{"compound": "beta-Ge3N4", "space_group": "P6_3/m", "system": "starting from the P63 structure", "method": "MACE-MPA-0 (machine-learned potential)", "ΔE relative to P63/m [meV atom⁻¹]": 0.00}
{"compound": "beta-Si3N4", "system": "starting from the P63 structure", "method": "DFT (r2SCAN)", "ΔE relative to P63/m [meV atom⁻¹]": 0.02}